First-principles data

r2SCAN meta-GGA predicts that AsOSiU in Pmmn, #59 has a minimum uranium–oxygen bond distance d_min of 2.28 Å and a minimum silicon–arsenic bond distance d_min of 2.53 Å. r²SCAN+rVV10 predicts that K3LiU3S8 in R-3m has a minimum uranium–sulfur bond distance d_min of 2.69 Å, a minimum lithium–sulfur bond distance d_min of 2.79 Å and a minimum potassium–sulfur bond distance d_min of 3.14 Å. r2SCAN meta-GGA predicts that NiSSn in P2_13, #198 has a minimum nickel–sulfur bond distance d_min of 2.33 Å and a minimum nickel–tin bond distance d_min of 2.56 Å. r2SCAN meta-GGA gives LaMg5Ga2 in Immm a minimum magnesium–gallium bond distance d_min of 2.71 Å and a minimum lanthanum–gallium bond distance d_min of 3.24 Å. r2SCAN meta-GGA gives Ga2In2Mg3 in C2/m, #12 a minimum magnesium–gallium bond distance d_min of 2.90 Å and a minimum indium–gallium bond distance d_min of 3.00 Å. r2SCAN meta-GGA gives BaO6Te2 in Cmcm, #63 a minimum tellurium–oxygen bond distance d_min of 1.83 Å and a minimum barium–oxygen bond distance d_min of 2.88 Å. r2SCAN meta-GGA predicts that Co5ScZr4 in P4/mmm, #123 has a minimum zirconium–cobalt bond distance d_min of 2.72 Å and a minimum scandium–cobalt bond distance d_min of 2.80 Å. r2SCAN meta-GGA gives Al3Hf4Mo in P4/mmm, #123 a minimum hafnium–molybdenum bond distance d_min of 2.87 Å and a minimum hafnium–aluminum bond distance d_min of 2.88 Å. r2SCAN meta-GGA predicts that B5Ni12Sn in Immm, #71 has a nearest-neighbour B–B distance of 1.77 Å, a minimum nickel–boron bond distance d_min of 1.97 Å and a minimum nickel–tin bond distance d_min of 2.50 Å. r2SCAN meta-GGA predicts that Mo4PdTa5 in P4/mmm, #123 has a minimum tantalum–molybdenum bond distance d_min of 2.72 Å and a minimum tantalum–palladium bond distance d_min of 2.82 Å. r2SCAN meta-GGA predicts that SrPdAl3 in Pnma has a minimum palladium–aluminum bond distance d_min of 2.44 Å and a minimum strontium–aluminum bond distance d_min of 3.22 Å. r²SCAN+U predicts that Br6NpRb3 in P2_1/c, #14 has a minimum neptunium–bromine bond distance d_min of 2.91 Å and a minimum rubidium–bromine bond distance d_min of 3.36 Å. r2SCAN meta-GGA predicts that Ag4Ga4In in P4_2/nmc, #137 has a nearest-neighbour Ga–Ga distance of 2.66 Å, a minimum silver–gallium bond distance d_min of 2.67 Å and a minimum silver–indium bond distance d_min of 2.89 Å. r²SCAN+rVV10 predicts that Cl6KMgSm in P-31c, #163 has a minimum magnesium–chlorine bond distance d_min of 2.51 Å, a minimum samarium–chlorine bond distance d_min of 2.70 Å and a minimum potassium–chlorine bond distance d_min of 3.09 Å. r2SCAN meta-GGA predicts that Al3CoCuNiZr3 in P-6, #174 has a minimum nickel–aluminum bond distance d_min of 2.44 Å, a minimum copper–aluminum bond distance d_min of 2.64 Å and a minimum zirconium–cobalt bond distance d_min of 2.66 Å. r²SCAN+rVV10 gives BSe3Tl3 in P2_1/m, #11 a minimum boron–selenium bond distance d_min of 1.96 Å and a minimum thallium–selenium bond distance d_min of 3.10 Å. r2SCAN meta-GGA gives Hf2YZn6 in P6/mmm, #191 a nearest-neighbour Zn–Zn distance of 2.41 Å, a minimum hafnium–zinc bond distance d_min of 2.96 Å and a minimum yttrium–zinc bond distance d_min of 3.01 Å. r2SCAN meta-GGA predicts that ClCs2F6Ta in C2/m, #12 has a minimum tantalum–fluorine bond distance d_min of 1.90 Å, a minimum cesium–fluorine bond distance d_min of 3.17 Å and a minimum cesium–chlorine bond distance d_min of 3.56 Å. r2SCAN meta-GGA gives GeScTb in I4/mmm, #139 a minimum scandium–germanium bond distance d_min of 2.90 Å and a minimum terbium–germanium bond distance d_min of 3.04 Å. r²SCAN+U gives Fe4LiO16P4 in C2, #5 a minimum phosphorus–oxygen bond distance d_min of 1.49 Å, a minimum iron–oxygen bond distance d_min of 1.90 Å and a minimum lithium–oxygen bond distance d_min of 1.91 Å. r2SCAN meta-GGA predicts that Cu3Sb2Sr in C2/m, #12 has a nearest-neighbour Cu–Cu distance of 2.42 Å, a minimum copper–antimony bond distance d_min of 2.55 Å and a minimum strontium–antimony bond distance d_min of 3.34 Å. r2SCAN meta-GGA predicts that Au9Sc3Zn2 in Immm, #71 has a minimum gold–zinc bond distance d_min of 2.67 Å and a minimum scandium–gold bond distance d_min of 2.77 Å. r2SCAN meta-GGA predicts that Ag2Cr2PS6 in C2/m, #12 has a minimum phosphorus–sulfur bond distance d_min of 2.33 Å, a minimum chromium–sulfur bond distance d_min of 2.38 Å and a minimum silver–sulfur bond distance d_min of 2.39 Å. r2SCAN meta-GGA predicts that Au6Si3Sr2 in P-62m, #189 has a minimum gold–silicon bond distance d_min of 2.45 Å and a minimum strontium–gold bond distance d_min of 3.15 Å.